crystal & case & method & remark & harmonic wavenumber (intensity-weighted mean) [cm-1] \\
\hline
α-cristobalite SiO2(101) with 4.9 single silanols per nm² & band of the rock of CH3 bonded to Si (the highest in wavenumber of 3 such; 3 modes per cell) at the reacting site before the step O-SiMe3* + ZrCl4 → O-ZrCl3* + SiMe3Cl (earlier: SiMe3(NMe2) binds at O-H and loses NMe2 as HNMe2), 1.6 nm² cell & PBEsol & such values missed their lab check in r2SCAN+rVV10 & 830 \\